Calculated properties

Formula & System & Functional & Remark & Segregation energy relative to the most stable bulk Ru site (negative = bound) [eV] \\
\hline
interstitial oxygen at an asymmetric 70° grain boundary in hexagonal close-packed ruthenium, boundary planes (10 $\bar{6}$ $\bar{4}$ 1)/(8 $\bar{6}$ $\bar{2}$ $\bar{9}$) & number 11 of 137 candidate sites, most stable first, ranked by a machine-learned force field, solute areal density 0.99 nm⁻² & GGA-PBEsol & not checked against measurements & -2.24 \\